First-principles data

Calculations on AsNb₃P₂ [P-6m2, #187] with mBEEF yield a formation energy of -0.90 eV/atom.
With HSE12s, we obtain for Ag₂AuCd₅ [Immm, #71] a volume of 19.7 Å³/atom.
Calculations on Rb2K3LiO2Te [Pmm2] with DFT-PBEsol yield a lowest optical phonon at the zone centre (negative if imaginary) of 52.63 cm⁻¹.
With optB88-vdW, we obtain for SiTi [P4/mmm, #123] (in the TiAl lattice) a density of states within about 0.2 eV of the Fermi level of 0.586 states/eV per atom.
With DFT-r2SCAN, we obtain for CuGaMo₂ [Pmmm, #47] (in the V₂CuGa lattice) (remark: doubtful) a lowest optical phonon at the zone centre (negative if imaginary) of 37.96 cm⁻¹.
Calculations on Ba₂O₆RuSr [I4/m, #87] (ε_biax = -1.5% in the (001) plane, all other strains zero) with PBEsol+DMFT (remark: not the ground state) yield a largest lasting moment of a d shell in the paramagnet of 1.428 μB, a largest instantaneous moment of a d shell of 2.087 μB and a mass enhancement of the quasiparticles of 2.327.
With DFT-r2SCAN, we obtain for CsLaSSe [R3m] a volume of 34.6 Å³/atom.
With DFT (LDA), we obtain for InN₄ScY₂ [P4/mmm, #123] (remark: without LO-TO splitting) a highest zone-center phonon frequency of 503 cm-1.
With DFT-r2SCAN, we obtain for SSc₂Se₃Y₂ [Pm, #6] (ε_biax = -3% in the (001) plane, all other strains zero) a theoretical band gap of 0.00 eV.
With rVV10, we obtain for Cl₂PtS₂ [C2/m, #12] a volume of 21.3 Å³/atom.
With r²SCAN+rVV10, we obtain for CdCoS₂ [P-4m2, #115] (remark: not the ground state) a theoretical band gap of 0.79 eV.
With DFT-HSE06, we obtain for Cd2STe [Pmn21] (at 0.5 GPa) a theoretical smallest direct gap of 1.245 eV.
Calculations on C₄Ca₂N₄S₃Se [P1, #1] with BLYP (remark: doubtful: it includes the strain energy of another functional's geometry) yield an energy of mixing from CaC2N2S2 and CaC2N2Se2 in the C2/c structure of 0.722 meV/atom.
With r²SCAN+D3(BJ), we obtain for F₈MgNb₂O₂ [C2/m, #12] a formation energy of -3.33 eV/atom.
Calculations on VGaO3 [R-3] with DFT-r2SCAN yield a net magnetic moment of 0.40 μB/atom.
Calculations on PbSr₄Te₅ [I4/m, #87] with SevenNet-l3i5 (machine-learned potential) yield a volume of 37.8 Å³/atom.
Calculations on SnMoS3Te [P3m1] with rVV10 (remark: without LO-TO splitting) yield a highest zone-center phonon frequency of 405 cm-1.
With PBEsol+DMFT, we obtain for Al₂Fe₃Hf [Cmmm, #65] a largest lasting moment of a d shell in the paramagnet of 0.584 μB, a largest instantaneous moment of a d shell of 1.756 μB and a mass enhancement of the quasiparticles of 1.674.
Calculations on L10 VIr [P4/mmm] (-0.5% biaxial strain in the (100) plane) with DFT-HSE06 yield a theoretical band gap of 0.00 eV.
With PET-OMat-S (machine-learned potential), we obtain for GaHfZr [P6₃/mmc, #194] a formation energy of -0.38 eV/atom.
Calculations on GeLi₂PbS₄ [I-42m, #121] with DSH yield a theoretical smallest direct gap of 3.370 eV.
With DFT-PBEsol, we obtain for Li₃Zn [I4/mmm, #139] (in the ZnAl₃ lattice) a resistivity times mean free path, ρλ (in the basal plane) of 9.234 10⁻¹⁶ Ω m² and a resistivity times mean free path, ρλ (along c) of 9.089 10⁻¹⁶ Ω m².
Calculations on IrO₄Pd [Cmmm, #65] (under biaxial strain of +2.25% in the (001) plane) with LDA+SOC yield a net magnetic moment of 0.00 μB/atom.
Calculations on RbBiSeTe [R3m] with DFT-r2SCAN yield a density of 5.840 g/cm³, a mean distance to the nearest neighbour of 3.150 Å, a lattice constant a of 4.453 Å, a lattice constant c of 24.88 Å and a mean distance from the Se site to its 3 nearest neighbours of 3.015 Å.